Computed values

## zinc-blende MgSe
HSE06 results
calculated band gap: 3.64 eV
lab value: band gap = 4.0 eV (zincblende)

## Cd₈SeTe₇ (P4̄2m)
HSE06 results
calculated band gap: 1.58 eV

## Th₃Se₃H₃IBr₂ (Cm)
HSE06+D3(BJ) results
calculated band gap: 3.50 eV

## Ba₂La₂Cu₂S₄TeSe (Amm2)
PBEsol results
remark: doubtful
static k value: 14.6

## CGe₈Si₃ (P3m1)
HSE06 results
bulk modulus B: 86 GPa

## BaCdOSe (P6₃mc), with the lattice vectors of BaCdOS
PBEsol+D3 results
calculated band gap: 1.63 eV

## ZrTiPSe₂ (P2/m)
rVV10 results
density of states within about 0.4 eV of the Fermi energy: 0.418 states/eV per atom
Hill shear modulus: 28.96 GPa
Hill-averaged Young's modulus: 73.22 GPa
highest phonon frequency at q = 0 for the cell used in the calculation: 373.5 1/cm
energy relative to the composition-weighted average of Ti₂PSe₂ and Zr₂PSe₂ in their R3̄m forms: 24.66 meV per atom
Poisson's ratio (Voigt–Reuss–Hill average): 0.264

## Fr6Te2SeS (P3)
TM results
volume per atom: 47.9 Å3/atom

## Ga₂Te₂BrI (Cm)
optPBE-vdW results
remark: without LO-TO splitting
top zone-centre optical mode: 264 1/cm

## SrLaAgSe₃ (Cmcm)
B1WC results
calculated smallest direct gap: 2.685 eV

## Ga₄NP₂Sb (P3m1), -1% uniaxial strain parallel to [11̄00]
HSE06 results
density of states within about 0.2 eV of the Fermi energy: 0.068 states/eV per atom
strain energy: 0.470 meV per atom
σ_uniaxial (tensile > 0): -0.949 GPa

## paramontroseite VO₂, under biaxial strain of +1% in the (001) plane
PBEsol+DMFT results
max. long-lived d moment (PM state): 0.719 μ_B
largest instantaneous d-electron local moment: 1.584 μ_B
quasiparticle mass enhancement: 2.148

## BeOsPb (I4mm)
PBEsol results
bulk modulus B: 135 GPa

## FeNi₂MgN (P4/mmm)
LAK results
net magnetic moment μ: 0.59 μB/atom

## KLiSe (P4/nmm), at 3 GPa
PBEsol results
relative volume change: -8.842 %

## InGa₂BSb₄ (Pm)
PBEsol results
volume per atom: 27.0 Å3/atom

## ScAlN₂ (I4₁/amd), pressurized to 8 GPa
TM results
volume per atom: 9.7 Å3/atom

## ScSnTe (P4/nmm), pressurized to 2 GPa
r2SCAN+SOC results
volume per atom: 24.5 Å3/atom

## Ti₂IrSi₃ (P4/mmm)
PBEsol results
ΔH_f: -0.58 eV atom⁻¹

## Ca2RhNiZn (Cm)
PBEsol results
density of states within about 0.4 eV of the Fermi energy: 0.538 states/eV per atom
highest phonon frequency at q = 0 for the cell used in the calculation: 231.8 1/cm

## Be₃Cd₃SeTe₅ (P3m1)
HSE06 results
calculated band gap: 1.57 eV

## ZrS₂ (P6₃mc), with the lattice vectors of VS₂
rVV10 results
lowest zone-center optical phonon frequency (negative if imaginary): 38.50 1/cm

## MgPdGa (P6̄m2)
BEEF-vdW results
calculated band gap: 0.00 eV

## ZrHfMo (I4mm)
optB88-vdW results
density of states within about 0.2 eV of the Fermi energy: 1.516 states/eV per atom
mean Fermi speed: 2.929 10⁵ m/s

## InTlS₂ (I4/mcm)
PBEsol results
bulk modulus B: 27 GPa

## HfNiAs (P6₃/mmc)
MS-PBEl results
volume per atom: 15.5 Å3/atom

## CsRbIn₂I₆ (Cm)
PBEsol results
bulk modulus B: 4 GPa

## AgAuI2 (C2/m)
B1WC results
calculated smallest direct gap: 3.506 eV

## Y₂CN₂O₂ (P3̄m1)
PBEsol results
remark: without LO-TO splitting
top zone-centre optical mode: 2135 1/cm

## Zr₂TiVN₄ (P3m1)
PET-OMat-S (machine-learned potential) results
bulk modulus B: 242 GPa

## TlSnGaF₆ (P3)
PET-MAD-S 1.6 (machine-learned potential) results
remark: without LO-TO splitting
top zone-centre optical mode: 542 1/cm

## ScAlPAs (R3m)
MACE-MPA-0+D3(BJ) (machine-learned potential) results
remark: without LO-TO splitting
top zone-centre optical mode: 391 1/cm